Simulation summary

| crystal | space group | case | theory | remark | result |
|---|---|---|---|---|---|
| ordered Mg₀.₅Zn₀.₅SiO₃ | R3 | Si-site vanadium (site 1 of 2), 1 out of 8 | HSE | doubtful | computed width of the largest electronic gap close to E_F 3.257 eV |
| NiFe | P4/mmm | - | GGA-PBEsol | - | V/N 10.7 Å³ per atom |
| ordered In₀.₅Ga₀.₅B₃N₂P₂ | Cm | - | PBE+D3(BJ) | doubtful: it includes the strain energy of another functional's geometry | ΔH_f -0.11 eV/atom |
| Co₂B | I4/mcm | B-site C (C_B), 12.5% C doping | GGA-PBE | - | unit cell dimension a 4.931 Å; length of lattice vector c 4.277 Å; ⟨d_NN⟩ (dopant site, 10-fold coordination) 2.124 Å; volume change per atom -0.190 % |
| InGa₂P₃ (010) | Imm2 | 5.9 Å thick layer | revPBE | doubtful: it includes the strain energy of another functional's geometry | specific surface energy 0.62 J/m² |
| rock-salt ZrN (001) | Fm3̄m | 11.4 Å thick layer | rev-vdW-DF2 | - | specific surface energy 1.76 J/m² |
| ordered Al₀.₇₅In₀.₂₅P | P4̄3m | neutral native P interstitial (Pᵢ), cell size N_atoms = 32 | r²SCAN | doubtful: the moment doesn't fit the electron count, so bands are partly filled on this k-mesh | M_tot per cell 0.884 μB; maximum local spin moment 0.096 μB |
| ordered In₀.₅Ga₀.₅Sb (112̄0) | P3m1 | 8.9 Å thick layer | DFT-LDA | - | valence band maximum below the vacuum level 4.91 eV |
| ordered In₀.₈Ga₀.₂Sb₀.₆P₀.₄ | Imm2 | - | GGA-PBEsol | - | V/N 29.3 Å³ per atom |
| B2NP | R3m | (11-20) surface, 8.7 Å film | HSE03 | - | computed lowest direct bandgap 1.624 eV |
| ordered Sn₀.₂Ge₀.₈S₀.₂Te₀.₈ | R3m | - | GGA-PBE | - | conduction-band effective mass 0.28 m₀ |
| InGaAlN3 | P3m1 | (11-20) surface, 9.9 Å film | HSE06@PBE | - | valence band maximum below the vacuum level 6.16 eV |
| InGaSSe | R3m | Pb substituting for In, 1 in 7 | DFT-LDA | doubtful | M_tot per cell 0.467 μB; maximum local spin moment 0.136 μB |
| Mg3Zn3S5Se | P3m1 | - | PBE+D3(BJ) | - | computed width of the largest electronic gap close to E_F 1.855 eV; computed energy of the lowest unoccupied state relative to the highest occupied state 1.855 eV |
| CdSiCl₆ | R3 | - | DFT-LDA | - | conduction-band effective mass 0.60 m₀ |
| ordered Si₀.₅Sn₀.₂₅Ge₀.₂₅ | Pmm2 | neutral Si vacancy (V_Si) (next to 4 Ge), cell size N_atoms = 24 | r²SCAN | - | average outward relaxation of the first-neighbor shell around the defect -0.192 Å; maximum change in position of a host atom 0.329 Å |
| MnFe2Co4Ni5 | Pmmm | - | PET-OMat-S (machine-learned potential) | - | ΔH_f -0.04 eV/atom |
| SnSi₅C₆ | P3m1 | - | B3LYP | - | computed width of the largest electronic gap close to E_F 2.253 eV; computed energy of the lowest unoccupied state relative to the highest occupied state 2.253 eV |
| CuAu-ordered In₀.₅Al₀.₅As | P4̄m2 | Al-site Ge (Ge_Al), +3% (001) epitaxial strain, dopant fraction 1/8 | MACE-MPA-0 (machine-learned potential) | - | ΔE_sub 1.35 eV |
| La4S3Se3 | Pmc21 | - | PBE+D3(BJ) | - | arithmetic mean of the Voigt and Reuss shear moduli 34.24 GPa; polycrystalline Young's modulus (Hill) 88.01 GPa; VRH Poisson's ratio 0.285 |
| MnSe (101̄0) | P6₃/mmc | 9.8 Å thick layer | DFT-LDA | not the ground state; doubtful: it includes the strain energy of another functional's geometry | specific surface energy 0.83 J/m² |
| HfO₂ | P3̄m1 | 2D sheet, 2-layer stack | r²SCAN | - | valence band maximum below the vacuum level 8.25 eV |
| ordered W₀.₅Mo₀.₅Se₂ | P6̄m2 | neutral Se vacancy (V_Se) (next to 3 W), 24-atom supercell, elemental reference states | GGA-PBE | doubtful: it includes the strain energy of another functional's geometry | defect formation enthalpy ΔH_f 2.67 eV |
| Ti₂NbCN₂ | P3m1 | C-site Se (Se_C), 1 out of 4 | GGA-PBE | - | ΔE_sub 2.90 eV |